Simulation summary

Task: estimate the PBEsol on HSE06 geometries result for the point defect Fe_{Al} in 2H-aluminium nitride (charge -1, spin 2, about Cs symmetry, nucleus: Al with 4 N at 1.84 to 1.91 Å, 3.11 Å from the atom with the most spin, mean of 2 alike) (remark: not a gapped ground state in this method; the isotropic part lacks core polarization).
Answer: isotropic hyperfine parameter a for ²⁷Al 2.91 MHz and ²⁷Al anisotropic hyperfine constant b (A∥ = a + 2b) 0.57 MHz

Task: estimate the PBEsol on HSE06 geometries result for a Ge_{Al}-O_{i} pair in alpha-aluminum(III) oxide (space group R-3c, No. 167) (charge 0, spin 1/2, about C1 symmetry, nucleus: Al with 7 O at 1.85 to 2.15 Å, 1.87 Å from the atom with the most spin) (remark: this charge is never the stable one; the isotropic part lacks core polarization).
Answer: isotropic hyperfine parameter a for ²⁷Al -21.3 MHz and ²⁷Al anisotropic hyperfine constant b (A∥ = a + 2b) 0.95 MHz